Within DFT-PBEsol, 18R-SZn in R3m (under uniaxial strain of -0.5% in the [0001] direction) is found to have a hole mass (harmonic mean over directions) of 0.386 m_e, an energy relative to the unstrained cell of 0.230 meV/atom and a uniaxial stress, positive in tension of -0.610 GPa. When unstrained SZn (phase not stated) is measured, the hole mass is 0.59 m_e.
Within PBE+D3(BJ)+U, O2SnZn in P4mm is found to have a hole mass (harmonic mean over directions) of 1.445 m_e.